Simulation summary

The (211) surface of RuIr3Ga4 (space group Im-3m) was studied in r2SCAN, where its work function equals 4.81 eV.